* RuAl2Co [Fm-3m], at 10 GPa: PBEsol DOS within ~0.2 eV of EF 0.474 states/eV per atom, mean Fermi velocity ⟨vF⟩ 4.976 10⁵ m/s
* PbIrPAs [P3m1]: LDA DOS within ~0.2 eV of EF 0.415 states/eV per atom, mean Fermi velocity ⟨vF⟩ 6.567 10⁵ m/s
* Ru3Co [Imm2], under uniaxial strain of +3% in the [010] direction, other dimensions fixed: PBE+rVV10L DOS within ~0.2 eV of EF 1.129 states/eV per atom, mean Fermi velocity ⟨vF⟩ 3.787 10⁵ m/s, spin polarization P close to the Fermi level 3.12 %, largest local magnetic moment (spin contribution) 0.764 μB, strain energy 19.03 meV per atom, axial stress under uniaxial loading (tensile positive) 15.43 GPa
* Al [Ia-3d]: PBE+D3(BJ) DOS within ~0.2 eV of EF 0.733 states/eV per atom
* IrCo2Pt [C2/m], biaxial ε∥ = -1%, (001) plane: PBEsol DOS within ~0.2 eV of EF 1.298 states/eV per atom, mean Fermi velocity ⟨vF⟩ 3.128 10⁵ m/s, spin polarization P close to the Fermi level -22.77 %, largest local magnetic moment (spin contribution) 1.683 μB, strain energy 3.991 meV per atom, mean biaxial stress (tension positive) -4.864 GPa
* Co2AlGa [Fm-3m], on the lattice of Co2MnGa: r2SCAN DOS within ~0.2 eV of EF 0.479 states/eV per atom, mean Fermi velocity ⟨vF⟩ 3.615 10⁵ m/s, spin polarization P close to the Fermi level 61.62 %, GH 70.96 GPa, Hill-averaged Young's modulus 189.7 GPa, C11 223.9 GPa
* NbMo3N4 [C2/m]: r2SCAN DOS within ~0.2 eV of EF 0.427 states/eV per atom
* ZrHfGeN [R3m], -3% uniaxial strain along [0001]: LDA DOS within ~0.2 eV of EF 0.485 states/eV per atom, mean Fermi velocity ⟨vF⟩ 5.364 10⁵ m/s
* Sr3Ca3Au2Hg2 [Amm2], biaxial ε∥ = -1%, (001) plane: PBEsol (remark: doubtful) DOS within ~0.2 eV of EF 0.564 states/eV per atom
* GeSiC [Imm2]: PBEsol DOS within ~0.2 eV of EF 0.107 states/eV per atom
* Ta2TiN3 [P-6], keeping the Ta2VN3 lattice: PBEsol DOS within ~0.2 eV of EF 0.239 states/eV per atom
* VPtS2Se2 [C2/m]: PBE+D3(BJ) DOS within ~0.2 eV of EF 0.401 states/eV per atom, spin polarization P close to the Fermi level 65.63 %, largest local magnetic moment (spin contribution) 1.242 μB